First-principles data

Ce_Al at the 180° (11-20) domain wall in wurtzite AlN, armchair IDB, charge state q = +1, defect coverage of 1 per 107 Å² of domain wall by r²SCAN+rVV10 => minimum Ce bond length at the lowest-energy domain-wall site 2.13 Å, q_Bader(Ce) at the most stable domain-wall site 2.04 e, smallest Ce bond length, lower-energy domain 2.16 Å, QTAIM (Bader) net charge of Ce in its favored domain 2.03 e
aqueous scission of the silicon–oxygen bond in Si(OSiH3)2F-OSiH3 (a molecular model for SiO2) by H3PO4 in the presence of H3O⁺, 3 extra explicit H2O, [preassociated etchant] = 1 M, associative mechanism by r²SCAN-D4/SMD//B3LYP-D4 (remark: this method missed its lab check) => activation free energy at 25 °C (largest rise from the reactants or any earlier minimum) 60.5 kJ/mol, log10(k_Eyring/s⁻¹) per bond at 25 °C with 1 mol/L pre-associated etchant 2.2
formation of MoF4* and NH2* from Mo(NH2)F4* on the Mo/N-terminated (001) facet of β-phase Mo2N by rev-vdW-DF2 (remark: the program warned about an electronic state) => molybdenum-nitrogen distance in the activated complex (bond being broken) 2.62 Å, TS imaginary mode frequency with a frozen slab (absolute value) 217 cm^-1, net Bader charge on the adsorbate in the activated complex -1.45 e, zero-point energy correction to the forward activation energy -0.04 eV
a-In–Ga–Zn–O with cation ratio In:Ga:Zn = 5:1:3, O atom (bonded to 2 In and 1 Ga at 1.84 to 2.11 Å), melt-quench model no. 4, without defects by r²SCAN with semicore states (remark: such values missed their lab check; a learned potential made the glass) => ¹⁷O quadrupole coupling constant (C_Q) 4.47 MHz
single Sn-for-Rh substitution 4.3 Å under the mixed Al–Rh termination of RhAl(110) by rev-vdW-DF2 => Sn height above the topmost atoms of the clean surface -4.20 Å, off-center displacement of Sn 0.13 Å, minimum Sn–Al interatomic distance 2.72 Å, minimum Sn–Rh interatomic distance 2.84 Å, Bader charge of the tin atom -0.46 e, maximal displacement magnitude among host atoms 0.27 Å
H loss from cyclo[C(CF3)CHC(CF3)OSiHO]* to the surface, giving cyclo[C(CF3)CHC(CF3)OSiO]* + H*, on Ir(211) by RPBE//rev-vdW-DF2 (remark: the saddle is mainly another motion than the bond's breaking) => energy barrier for the surface reaction from the adsorbed initial state 0.46 eV
(01-12) surface of InF3, reaction In* + TMEDA(g) → In(TMEDA)* (TMEDA = tetramethylethylenediamine) at a top In atom (originally bonded to 6 F), cell area 1.17 nm² by RPBE//r²SCAN+rVV10 (remark: not checked against measurements) => energy of reaction for ligand uptake -0.38 eV
a free-standing (011) film of 8 cation layers cut from polar orthorhombic (Pca21) ZrO2, polar axis c, with 1 H2O taken up on each face per 38 Å² cell by r²SCAN on r²SCAN+rVV10 geometries (remark: the same calculation in r2SCAN+rVV10 missed its lab check; includes the effect of the field from its faces' net charge; it may have no barrier to the lower form; rough, as the bare film leaves this phase; only metastable) => ΔE_ads per H2O vs. the bare slab (exothermic if negative) -0.903 eV
Ni2Si [Pnma, No. 62], (101) surface plane, outer planes as cut: Si/Si/Ni/Ni at depths of 0.0/0.8/1.1/1.4 Å, axes: 5.0 × 3.7 × 7.0 Å by rev-vdW-DF2 (remark: not checked against measurements) => E_surf (at mid-range chemical potentials) 2.17 J m-2, E_surf (Si-poor limit) 2.38 J m-2, E_surf (Si-rich limit) 1.96 J m-2
trisilylamine adsorbed on bare NiSi(010), in the setting Pnma, whose b is the shortest axis, coverage 0.89 per nm², reacted: split into Si3NH7 (on Ni and Si), H (on Si) and H (on Ni), 2 Si-H bonds opened by vdW-DF2 (remark: not checked against measurements; the thin slab distorts; the surface is metastable, as it has a lower form; other products may be lower) => ΔE_ads, reactive, from the gas phase (exothermic < 0) -0.75 eV
the gas-phase ligand exchange SiH2Cl2 + Al(CH3)3 → SiHCl2CH3 + AlH(CH3)2 by transition-state theory with Eckart tunneling on r²SCAN-D4//ωB97X-D3(BJ) (remark: not checked against measurements) => common logarithm of the high-pressure limiting rate coefficient in cm³ molecule⁻¹ s⁻¹ at 100 °C -22.9, common logarithm of the high-pressure limiting rate coefficient in cm³ molecule⁻¹ s⁻¹ at 200 °C -21.3, common logarithm of the high-pressure limiting rate coefficient in cm³ molecule⁻¹ s⁻¹ at 300 °C -20.2, common logarithm of the high-pressure limiting rate coefficient in cm³ molecule⁻¹ s⁻¹ at 400 °C -19.4
loss of neutral PF3 on electron ionization of gas-phase W(PF3) to leave W⁺ and 2 free electrons by CCSD(T)//ωB97X-D3(BJ) (remark: not checked against measurements; a ground state's spin is unsure) => E_th (thermochemical, 0 K) 8.50 eV
amorphous Ta2O5 with 4.7 OH per nm², reaction Ru(tmm)(CO)3 → Ru(tmm)(CO)2* + CO (Ru(tmm)(CO)3 = tricarbonyl(trimethylenemethane)ruthenium) at a full inhibitor layer of butanethiol (bound by BuSH + OH* → C4H9S* + H2O; 3.1 per nm²), 1.27 nm² cell by r²SCAN+rVV10 (remark: not checked against measurements; from a constrained structure, not a true saddle; one patch of a glass that a learned potential made; the slab has a lower form) => transition-state energy relative to the separated reactants 1.07 eV, activation energy from the adsorbed state 1.77 eV, inhibitor-induced shift in transition-state energy (inhibited minus uninhibited surface, each at its best site) 0.39 eV
OH-covered anatase TiO2(001) with 4.7 nm⁻² on-top OH, after one-for-one Cl-for-OH exchange of 4.7 OH nm⁻², reaction OH(surface) + 1/2 Cl2(g) → Cl(surface) + 1/2 O2(g) + 1/2 H2(g), cell area 1.28 nm² by HSE06//r²SCAN+rVV10 (remark: not checked against measurements) => cumulative average reaction energy up to this coverage, starting from zero 1.71 eV
the reaction Ru(hfac)(CO)* → Ru(hfac)* + CO* on Ru(0001), hfac: hexafluoroacetylacetonate by rev-vdW-DF2 (remark: this method puts whole depositions too far uphill) => reaction energy at infinite separation of the adsorbed species 0.07 eV
gaseous GeMe2(StBu), name: (tert-butanethiolato)dimethylgermanium by ωB97M-V//ωB97X-D3(BJ) (remark: not checked against measurements) => adiabatic electron affinity (AEA) 1.84 eV
C [Fd-3m, No. 227] by r²SCAN => unit cell dimension a 3.558 Å; vs expt.: a = 3.56 Å (diamond, 298 K)
gaseous Al(iBu)2, name: diisobutylaluminium by binary-encounter-Bethe (BEB) theory on Hartree-Fock orbitals with an ωB97M-V threshold (remark: not checked against measurements) => total ionisation cross section σ_ion for 8 eV electrons 0.445 Å², total ionisation cross section σ_ion for 10 eV electrons 0.994 Å², total ionisation cross section σ_ion for 12 eV electrons 1.68 Å², total ionisation cross section σ_ion for 15 eV electrons 3.96 Å², total ionisation cross section σ_ion for 20 eV electrons 9.53 Å², total ionisation cross section σ_ion for 30 eV electrons 17.5 Å²
gas-phase reaction Rh(C2H4)2Cp → Rh(C2H4)2 + Cp by ωB97M(2)//PBE0-D3(BJ) (remark: not checked against measurements; far from the other functionals) => reaction enthalpy at 298 K 386.3 kJ/mol
NH3 adsorbed on the Si-terminated CoSi2(111) surface by detailed balance with unit sticking on r²SCAN+rVV10//rev-vdW-DF2 (remark: the same calculation in rev-vdW-DF2 missed its lab check on binding energies) => log10 of the desorption rate constant in s⁻¹ at 200 °C 5.0, log10 of the desorption rate constant in s⁻¹ at 300 °C 6.8, log10 of the desorption rate constant in s⁻¹ at 400 °C 8.0
AuAl [P21/m], Al on Au's site, the 2e Au site whose nearest neighbor is Al at 2.61 Å, cell with β = 92° by r²SCAN + dilute-defect thermodynamics (remark: not checked against measurements) => effective energy of formation of the defect at low temperature, stoichiometric crystal 0.89 eV
cleavage of the Sn(SH)2–SH bond in gas-phase Sn(SH)3 by CCSD(T)//ωB97X-D3(BJ) (remark: not checked against measurements) => bond dissociation energy at 0 K 1.19 eV
180° ferroelectric domain wall parallel to (010) in the polar orthorhombic (Pca2_1) phase of HfO2, tetragonal pattern unchanged across the wall, polar layers lined up, nonpolar axes a and b strained by +3% and 0%, respectively by r²SCAN+rVV10 (remark: not checked against measurements) => γ_DW 343 mJ/m², polarization discontinuity across the wall, O retained in its cation tetrahedron 94.1 μC/cm², expansion normal to the domain wall 11 pm
α-N4Si3 [P31c, No. 159], Ir substituting for Si, at the 6c position, 4 × N at ⟨d⟩ = 1.74 Å by DD-RSH-CAM (remark: spin-orbit coupling matters here, and is left out; less sure for a partly filled d or f shell) => triple acceptor level (2−/3−) above E_v 5.42 eV, triple acceptor level (2−/3−) below E_c 1.83 eV, transition level (3−/4−) above E_v 5.68 eV, transition level (3−/4−) below E_c 1.57 eV